{"compound": "5-atom titanium nucleus on the clean TiN(100) surface", "system": "unreacted with the surface", "method": "RPBE", "remark": "the same calculation in r2SCAN+rVV10 missed its lab check", "energy of the heaped or upright form less the flat-lying form [eV]": 0.13}
{"compound": "SiH3I(ads) → SiH2I(ads) + H(ads) on Ti5Si3(0001) with mixed Si/Ti termination", "method": "RPBE//rev-vdW-DF2", "remark": "its magnetic state may differ from rev-vdW-DF2's; the program warned about an electronic state; the barrier may be too low, as DFT didn't follow the whole path; it probably has a faster way to split", "apparent activation energy relative to the gas-phase reactant [eV]": -1.45}
{"compound": "wurtzite BeO", "space_group": "P63mc", "system": "Ga on Be's site, charge +1, no free-carrier scattering, 1e20 defects/cm³", "method": "HSE06 (partly with r2SCAN force constants) + T-matrix and Boltzmann transport", "remark": "the same calculation in r2SCAN missed its lab check on dopants that give free carriers; the defect's scattering is probably a little low", "lattice thermal conductivity perpendicular to the c axis at 300 K [W/m-K]": 181, "lattice thermal conductivity along the c axis at 300 K [W/m-K]": 187}
{"compound": "barium rhodium boride BaRh2B2", "space_group": "I4/mmm", "system": "structure optimized with r2SCAN", "method": "PBEsol + Boltzmann transport with a constant mean free path", "remark": "the same calculation in r2SCAN missed its lab check; the mean Hall coefficient's sign depends on the scattering that is assumed", "low-field ordinary Hall constant at 295 K for a field applied along the a direction (positive if hole-like) [×10⁻¹⁰ m³/C]": -5.16, "low-field ordinary Hall coefficient RH at 295 K for B ∥ c [×10⁻¹⁰ m³/C]": 19.8, "ordinary Hall coefficient R0 in the weak-field limit at 295 K, averaged over directions (negative for electron-like carriers) [×10⁻¹⁰ m³/C]": 3.15}
{"compound": "slab model of the monoclinic HfO2 (111) surface (P21/c, free-standing, 5 cation layers)", "system": "1 HF adsorbed on each surface per 49 Å² cell", "method": "r2SCAN+rVV10", "remark": "not checked against measurements", "(d_1,2 − d_bulk)/d_bulk for cation planes numbered from the surface (mean over both sides of the slab) [%]": 0.2, "(d_2,3 − d_bulk)/d_bulk for cation planes numbered from the surface (mean over both sides of the slab) [%]": 0.3}
{"compound": "gas-phase reaction Mo(CO)5(NCMe) → Mo(CO)5 + MeCN", "system": "NCMe: acetonitrile", "method": "PBE0-D3(BJ)", "remark": "this method missed its lab check", "enthalpy of bond dissociation at 298 K [kJ/mol]": 127.1, "ΔrS(298 K, 1 bar) [J/(mol K)]": 153}
{"compound": "α-PbO2-type TiO2 with 1 La for Ti and 1 Sb for Ti in 8 formula units", "system": "lowest arrangement found, stress-free", "method": "LDA", "remark": "the same calculation in r2SCAN+rVV10 missed its lab check; the rutile cell is partly reconstructed; functionals give different forms of the rutile cell; the α-PbO2-type cell is partly reconstructed; these methods wrongly put other TiO2 phases below rutile; the α-PbO2-type cell's phonons weren't tested", "E_rel (rutile reference) [meV per formula unit]": -112.5}
{"compound": "loss of one Cl atom from adsorbed AlCl2 to the Co(0001) surface, leaving AlCl* and Cl*", "method": "harmonic transition-state theory on rev-vdW-DF2", "remark": "this method missed its lab check on barriers", "log10 of the forward rate coefficient in s⁻¹ at 200 °C": 12.0, "log10 of the forward rate coefficient in s⁻¹ at 300 °C": 12.0, "log10 of the forward rate coefficient in s⁻¹ at 400 °C": 12.0, "log10(k_rev/s⁻¹) at 300 °C, per site at unit coverages": 9.7}
{"compound": "CaNi2Ge2", "space_group": "I4/mmm", "system": "r2SCAN structure", "method": "r2SCAN with spin–orbit coupling", "⟨vF⟩ [×10⁵ m/s]": 5.66}
{"compound": "K2SnBi intermetallic", "space_group": "Pbcm", "system": "DFT-r2SCAN optimised structure, c0 < a0 < b0", "method": "HSE", "remark": "without dispersion, so weakly bound layers or chains may lie too far apart; this method found a gap on its coarse mesh, which may be false", "areal ballistic conductance for transport normal to the (111) plane [×10¹⁵ S/m²]": 0.117}
{"compound": "lutetium-doped zinc blende GaN, 33.3 at.% on the cation sublattice", "system": "cell and ions relaxed to zero stress, single Ga32Lu16N48 SQS cell", "method": "HSE06 on r2SCAN+rVV10 geometries", "remark": "not checked against measurements", "relative energy (wurtzite phase = 0) [meV per formula unit]": 69.4}
{"compound": "F adatom on Mo(111)", "method": "detailed balance with unit sticking on RPBE//rev-vdW-DF2", "remark": "the same calculation in rev-vdW-DF2 missed its lab check on binding energies", "log10 k_des (s⁻¹) at 200 °C": -38.8, "log10 k_des (s⁻¹) at 300 °C": -29.6, "log10 k_des (s⁻¹) at 400 °C": -23.1}
{"compound": "ZnInGaO4 (indium gallium zinc oxide)", "space_group": "R3m", "system": "Y substituting for Ga", "method": "DD-RSH-CAM", "remark": "this charge state isn't settled", "dNN(Y–O) at q = +2 [Å]": 2.04, "distance of the Y atom from the lattice site, charge +2 [Å]": 0.46, "dNN(Y–O) at q = +1 [Å]": 2.11, "distance of the Y atom from the lattice site, charge +1 [Å]": 0.02, "dNN(Y–O) at q = 0 [Å]": 2.11, "distance of the Y atom from the lattice site, charge 0 [Å]": 0.03}
{"compound": "low-k OSG Si-O scission by HF2⁻(aq) with NH4⁺(aq) (cluster model Si(CH3)(OH)2-OSiH3)", "system": "3 additional explicit water molecules, 1 M preassociated etchant, associative pathway", "method": "PBE0-D3(BJ)/SMD//B3LYP-D4", "remark": "this method missed its lab check", "activation free energy at 25 °C (largest rise from the reactants or any earlier minimum) [kJ/mol]": 70.1, "log10 k (Eyring, per bond, k in s⁻¹, 25 °C, 1 M preassociated etchant)": 0.5}
{"compound": "otherwise H-terminated Ge(001)-(2×1)", "system": "reaction SiHCl3(g) → SiHCl2* + Cl* (dissociative adsorption) at the two atoms of one dimer (bare Ge and bare Ge), A = 2.56 nm² per surface cell", "method": "r2SCAN+rVV10", "difference in zero-point energy between the transition state and the adsorbed state [eV]": -0.01, "ZPE(TS) − ZPE(separated reactants) [eV]": -0.01, "zero-point energy correction to the adsorption energy before reaction [eV]": 0.01, "ΔE_ZPE of the product state, referenced to the separated reactants [eV]": 0.01}
{"compound": "ZnO (zinc(II) oxide)", "system": "Li substituting for Zn, total magnetic moment 1 μB for q = 0 and 0 μB for q = -1", "method": "DD-r2SCAN + one-dimensional multiphonon theory with HSE06 coupling", "remark": "this level is far from its measurements; from an extrapolated curve; near or past the s-wave limit, so it only shows fast capture; such values missed their lab check badly, and real capture can be far faster", "hole-capture cross section of the -1 charge state at 300 K, direct multiphonon process [cm²]": 1.5e-12}
{"compound": "RuCl3⁻ formation by electron attachment to gas-phase RuCl3Br with loss of a neutral bromine atom", "method": "r2SCAN-D4//ωB97X-D3(BJ)", "remark": "not checked against measurements; a ground state's spin is unsure", "0 K thermochemical limit for the reaction [eV]": -1.22}
{"compound": "the gas-phase reaction HfCp2Cl2 + Si(NH2)4 → Hf(NHSi(NH2)3)CpCl2 + CpH", "system": "second reactant: a molecular model of an amino group; surface modeled: silicon nitride", "method": "PBE0-D3(BJ)//ωB97X-D3(BJ)", "remark": "not checked against measurements; the new group bends back onto the metal, which a surface may not allow", "ΔHr(T = 298 K) [kJ/mol]": 8.5}
{"compound": "MFM capacitor at 0 V (ferroelectric: Pca21 Hf0.5Zr0.5O2 (111), both electrodes: Ir (111))", "system": "4 cation planes thick, ordered alloy, fcc Ir strained to fit the film, abrupt single-domain model, polarization counted from cubic fluorite, at the interface that the polarization points away from", "method": "r2SCAN+rVV10", "remark": "not checked against measurements", "areal density of Zr(film)–Ir(electrode) contacts [per nm²]": 13.3, "minimum distance between Zr in the film and Ir in the electrode [Å]": 3.06, "avg. contact length, film Zr to electrode Ir [Å]": 3.39}
{"compound": "SiO2 on Si0.75Ge0.25(001) strained to Si", "system": "Si dangling bond (backed by two Si and one Ge, a centre of the Pb family) near the interface, 0.9 Å into the Si0.75Ge0.25 from interface 1, total charge 0, reaction: Si-H + HCl → Si-Cl + H2", "method": "HSE", "remark": "one path at one site in one model; not checked against measurements", "EIS − [E(neutral passivated site) + E(HCl, gas)] [eV]": 0.77, "transition-state energy ETS referenced to the isolated neutral passivated dangling bond and HCl(g) [eV]": 1.71, "E_final − [E(isolated neutral passivated site) + E(HCl, gas)] [eV]": -0.01, "asymptotic reaction energy (separated reactants to separated products) [eV]": -0.36}
{"compound": "amorphous mixed oxide of indium, gallium and zinc in the atomic proportions 2:3:1", "system": "In atom (bonded to 5 O at 2.04 to 2.20 Å), sample 1, generated by quenching, no defect introduced", "method": "HSE06 on r2SCAN geometries", "remark": "such values missed their lab check, which had only other elements; a learned potential made the glass", "¹¹⁵In quadrupolar coupling constant C_Q [MHz]": 274}
{"compound": "amorphous In-Ga-Zn oxide (In:Ga:Zn = 1:3:6)", "system": "Zn atom (bonded to 3 O and 1 H; to 4 O without the defect; 2.15 Å from the defect) at an O vacancy holding two H (charge +2; as one H on metal and a hydroxyl; the missing O was bonded to 1 In, 1 Ga and 2 Zn; nearest metals Ga at 1.9 Å, Zn at 2.0 Å, Zn at 2.2 Å, In at 3.1 Å and Ga at 3.5 Å)", "method": "r²SCAN", "remark": "not checked against measurements; a learned potential made the glass; without the cell's charged background, about 0.2 eV higher per unit of positive charge; with the core hole its sign may differ", "Zn 1s binding energy shift without final-state effects, relative to the Zn average in the defect-free film [eV]": 0.73, "defect-induced initial-state shift in the Zn 1s binding energy of the same atom [eV]": 1.10}
{"compound": "aqueous reaction HF + H13FSi9 (SMILES F[Si]12[SiH2][SiH]3[SiH2][SiH]([SiH2][SiH]1[SiH2]3)[SiH2]2) → H14F2Si9 (SMILES F[Si]1(F)[SiH2][SiH]2[SiH2][SiH]([SiH3])[SiH2][SiH]1[SiH2]2)", "system": "in pure water, 1 M undissociated molecules, continuum solvation only", "method": "DLPNO-CCSD(T)/CBS//B3LYP-D4 plus ωB97M-V/SMD solvation", "remark": "checked against only a few measurements; the continuum hydrates HF too weakly", "free energy of reaction ΔGr (T = 25 °C) [kJ/mol]": -97.1}
{"compound": "β-Si3N4(0001) covered with NH2 (6.0 nm⁻²) and NH (6.0 nm⁻²)", "system": "band of the antisymmetric Si-N stretch of N bonded to Hf and two Si (one mode per cell) at the reacting site after the step N-HfCl3* + NH3 → N-HfCl2(NH2)* + HCl (earlier: HfCl4 binds at N-H and loses Cl as HCl), in-plane cell area of 1.5 nm²", "method": "rev-vdW-DF2", "remark": "the product may have lower forms", "mean bond distance of the stretching bonds [Å]": 1.706}
{"compound": "Nb3Ir intermetallic", "space_group": "Pm-3n", "system": "structure optimized with r2SCAN", "method": "r2SCAN + Boltzmann transport with a constant relaxation time", "remark": "this method missed its lab check on Hall coefficients for a constant mean free path; the mean Hall coefficient's sign depends on the scattering that is assumed", "ordinary Hall effect (OHE) coefficient at 295 K (weak field, negative for electrons) [×10⁻¹⁰ m³/C]": -0.041}
{"compound": "all-amorphous Al2O3-on-InGa3Zn2O8 stack", "system": "In atom (bonded to 5 O at 2.01 to 2.35 Å; 6.2 Å into the amorphous InGa3Zn2O8 from the interface) in a stack", "method": "r2SCAN ΔSCF on HSE06 geometries", "remark": "atoms' shifts narrowly missed their lab check; one small model of the interface", "In 3d binding energy shift relative to the average inside the amorphous InGa3Zn2O8 [eV]": -0.07}
{"compound": "free-standing (100) slab of antipolar orthorhombic (Pbca) Hf0.5Zr0.5O2 with 6 cation layers", "system": "indexing cell 10.0 × 5.2 × 5.1 Å, alternate-plane Hf/Zr order, substitution per face: 1 NH for O per 27 Å²", "method": "r2SCAN on r2SCAN+rVV10 geometries", "remark": "not checked against measurements", "surface energy σ (mean of both faces, relative to the crystal and free NH3 and H2O at 0 K) [J/m2]": 2.7, "excess energy over the bulk monoclinic (P21/c) polymorph and free NH3 and H2O molecules at 0 K [meV per cation]": 782.5, "parent-crystal ΔE vs. bulk monoclinic (P21/c) [meV per cation]": 40.9, "E(products) − E(reactants) per O replaced by NH when the bare slab reacts with NH3 and liberates H2O [eV]": 1.163}
{"compound": "GaN (gallium(III) nitride)", "system": "Pt substituting for Ga, total magnetic moment 1 μB for q = +2 and 2 μB for q = +1", "method": "r²SCAN", "remark": "from an extrapolated curve; such barriers missed their lab check, and real ones can be far lower", "classical electron capture barrier at charge +2 from the configuration coordinate diagram [eV]": 2.38}
{"compound": "otherwise H-saturated Si(110) surface", "system": "band of the Si-H stretch of SiH bonded to Ge (one mode per cell) at the reacting site after the step SiH3* → SiH* + H2(g) (at two bonded surface atoms (Ge-SiH3 and Ge-H)), in-plane cell area of 1.3 nm²", "method": "rev-vdW-DF2", "remark": "not checked against measurements; the product may have lower forms", "surface-normal component of the infrared intensity per cell [km/mol]": 6.7}
{"compound": "loss of one H atom from adsorbed CH3CHC(O)CHCHC to the Rh(211) surface, leaving CH2CHC(O)CHCHC* and H*", "method": "optB88-vdW//rev-vdW-DF2", "remark": "not checked against measurements", "reaction energy with each species adsorbed separately [eV]": -0.38}
{"compound": "loss of one H atom from adsorbed CH3N(CH)CH3 to the W(110) surface, leaving CH3N(C)CH3* and H*", "method": "r2SCAN+rVV10//rev-vdW-DF2", "remark": "the same calculation in rev-vdW-DF2 missed its lab check", "intrinsic activation energy of the surface step, from the adsorbed reactant [eV]": 0.40}
{"compound": "gaseous (tert-butylimido)tris(diethylamido)tantalum (Ta(NtBu)(NEt2)3)", "system": "N atom (bonded to C and Ta), molecule in isolation", "method": "r2SCAN on r2SCAN+rVV10 geometries", "Q_Bader of N (ground state) [e]": -1.30, "Bader charge on core-ionised N, counting the hole's positive charge [e]": -1.15}